Calculated properties

The reaction O-[C6H15Si]* + Ru(EtCp)2 → O-Ru(EtCp)* + [C6H15Si]EtCp (Ru(EtCp)2 = bis(ethylcyclopentadienyl)ruthenium) at a full inhibitor layer of (tert-butyl)(dimethylamino)dimethylsilane (bound by SiMe2(tBu)(NMe2) + H* → SiC6H15* + C2H7N; 0.7 per nm²) on methyl-functionalized amorphous SiO2 (model of SiOCH) with 2.8 Si-CH3/nm² and 1.4 OH/nm² (A = 1.45 nm², P = 10 Pa) was studied in transition-state theory on HSE06-D3(BJ)//r2SCAN+rVV10 (remark: not checked against measurements; a structure isn't fully relaxed; from a constrained structure, not a true saddle; one patch of a glass that a learned potential made; the slab may have a lower form; with estimated vibrations), where its log10 of the rate constant of the reaction from the adsorbed state in s⁻¹ (250 °C) equals -20.8.